Crystal, Symmetry, System, Theory, Result
C, Fd-3m, -2.4% uniaxial strain along [111], DFT-LDA, "strain energy Es 13.25 meV per atom; uniaxial stress (+ tensile, − compressive) -31.96 GPa"
C2Nb2Ta, "Immm, No. 71", -, HSE06 hybrid DFT, enthalpy of formation -0.72 eV atom⁻¹
InO8SbV2, "P2, No. 3", -, PET-MAD-S 1.6 (machine-learned potential), bulk modulus 12 GPa
In3P2Sb, "I-4m2, No. 119", at 1 GPa, PET-OMAD-S (machine-learned potential), mean atomic volume 27.7 Å³ per atom
CoMo, "P4/mmm, No. 123", -, HSE12s, density of states within about 0.4 eV of the Fermi energy 0.504 states/eV per atom
RhPt2Al2, C2/m, -, r²SCAN+rVV10, density of states within about 0.4 eV of the Fermi energy 0.221 states/eV per atom
sodium bismuth sulfide, "R-3m, No. 166", -, BLYP, mean atomic volume 25.8 Å³ per atom
IK2O6Y, "Fm-3m, No. 225", -, DFT (PBEsol), calculated minimum vertical band gap 2.252 eV